Within DFT-r2SCAN, interstitial F in InGaZnO4 (space group P2/m) (with its cations ordered, net spin 3 μB at charge +2 and 2 μB at charge +1, in a metastable form at charge +1) (remark: the same atoms are lower as another defect; one charge would lose its carrier to a band; depends on the cell's size) is found to have a configuration-coordinate difference ΔQ between the q = +2 and q = +1 equilibrium geometries of 0.78 amu^½ Å and a largest single-atom relaxation between charge states +2 and +1 of 0.04 Å.